Simulation summary

| Compound | System | Theory | net spin magnetic moment per cell [μB] | Largest local spin magnetic moment μ_spin [μB] |
|---|---|---|---|---|
| double perovskite La2CoPtO6 | substitutional bismuth impurity at the cobalt site, 1-in-4 replacement | DFT (r2SCAN) | 8 | 2.561 |